Within GGA-PBEsol, the (100) face of CoMnZn2 in I4/mmm (film 5.5 angstroms in thickness) is found to have a vacuum work function of 4.46 eV.
The (11-20) surface of BaSrAg2Zn2 in P-3m1 (6.9 Å film) was studied in r²SCAN, where its vacuum work function equals 2.93 eV.
Within OFR2, the (100) surface of Au3Ag2In in Pmmn (9.6 Å film) is found to have a vacuum work function of 4.70 eV.
Within MS-B86bl, the (001) face of NaCl-type AmP (film 8.4 angstroms in thickness) is found to have a vacuum work function of 3.40 eV.
The (10-10) face of β-Cr2N (film 8.2 angstroms in thickness) was studied in HSE12s, where its vacuum work function equals 4.50 eV. Experimentally, Cr2N (P-31m) has a work function of 3.45 eV (film, 298 K, ion-plasma coating on steel, glow-discharge cleaned, contact potential difference).
The (100) surface of IrPdZnSn in I-4m2 (10.3 Å film) was studied in r2SCAN+SOC, where its vacuum work function equals 4.57 eV.
The (010) surface of BaCuSn in C2/m (8.7 Å film) was studied in HSE, where its vacuum work function equals 3.27 eV.
Within vdW-DF2, Sb substituting for Nb (13-fold site) in a sheet of Nb2Se (1 in 16) (remark: doubtful) is found to have a vacuum work function of 4.46 eV.
The (101) surface of VMo4GeSi2 in I4/mcm (6.5 Å film) was studied in GGA-PBEsol, where its vacuum work function equals 4.38 eV.
Within optB88-vdW, the (110) face of inverse Heusler CoFe2Si (film 5.9 angstroms in thickness) is found to have a vacuum work function of 4.80 eV.
A (110) film of CaY2Ru (about 10 Å thick (on the ordered crystal's own axes)) was studied in GGA-PBEsol, where its vacuum work function equals 3.15 eV.
Within LDA, the (010) face of Ag2InSSe2 in Cc (film 12.5 angstroms in thickness) is found to have a vacuum work function of 5.87 eV.
Within r2SCAN+rVV10, the (110) face of Ni5Sc4Sr in P4/mmm (film 9.0 angstroms in thickness) is found to have a vacuum work function of 3.18 eV.
The (010) face of BiOsSe in P2_1/c (film 9.6 angstroms in thickness) was studied in r²SCAN, where its vacuum work function equals 4.56 eV.
A (010)-cut slab of Co3O6Rb (approximately 13 Å thick, indexed in the ordered unit cell, with Ir on the outermost Co sites) was studied in LDA, where its vacuum work function equals 4.76 eV.
Within HSE, the (11-20) face of Ni3Si4 in R-3m (film 7.2 angstroms in thickness) is found to have a vacuum work function of 5.07 eV.
Within HSE, the (100) surface of CaRuRhC2 in I-4m2 (14.8 Å film) is found to have a vacuum work function of 4.78 eV.
Within GGA-PBEsol, the (10-10) surface of MgScCu2 in P63/mmc (11.4 Å film) is found to have a vacuum work function of 3.76 eV.
Within GGA-PBEsol, the (110) face of NbSi6TaW in Fmm2 (film 8.0 angstroms in thickness) is found to have a vacuum work function of 4.79 eV.
A (110)-cut slab of Al5RhRu4 (~9 Å thick ({310} of the parent cubic lattice), outermost Al replaced by Pt) was studied in vdW-DF3-opt1, where its vacuum work function equals 5.12 eV.
A (11-20)-cut slab of As2IrLa (approximately 10 Å thick, indexed in the ordered unit cell, with Y on the outermost La sites) was studied in HISS, where its vacuum work function equals 4.25 eV.
Within GGA-PBEsol, the (110) face of Al3FeRh2 in P4/mmm (film 6.2 angstroms in thickness) is found to have a vacuum work function of 4.85 eV.
The (11-20) face of Mn3N in P-6m2 (film 5.1 angstroms in thickness) was studied in r²SCAN (remark: doubtful), where its vacuum work function equals 3.62 eV.
The (101) face of Mo4Si3W in I4/mcm (film 6.6 angstroms in thickness) was studied in r²SCAN, where its vacuum work function equals 4.39 eV.
Within MS0, the (0001) face of hcp Sn in P6_3/mmc (film 5.3 angstroms in thickness) is found to have a vacuum work function of 4.13 eV. Experimentally, Sn (white tin, I41/amd) has a work function of 4.4 eV.
Within r²SCAN, the (010) face of AgLa2Mg4Pt in Amm2 (film 11.0 angstroms in thickness) is found to have a vacuum work function of 3.21 eV.
Within LDA, a neutral arsenic-on-titanium antisite in a sheet of AsSiTe2Ti2 (24-atom host supercell) (remark: doubtful) is found to have a vacuum work function of 4.76 eV.
The (001) surface of PdAu2Zn6 in C2/m (7.8 Å film) was studied in r²SCAN (remark: doubtful), where its vacuum work function equals 4.58 eV.
The (110) face of AuBa2Cu in Amm2 (film 9.7 angstroms in thickness) was studied in HSE, where its vacuum work function equals 2.33 eV.
Within r2SCAN+SOC, the (110) face of Au3Ca2Sr in P4/mmm (film 7.7 angstroms in thickness) is found to have a vacuum work function of 2.78 eV.
The (0001) face of Ir3V in P6_3/mmc (film 8.6 angstroms in thickness) was studied in BLYP, where its vacuum work function equals 4.84 eV.
A (110)-cut slab of BiTaTi2 (thickness of about 12 Å, with substitution of the outermost Bi by As) was studied in GGA-PBEsol, where its vacuum work function equals 4.17 eV.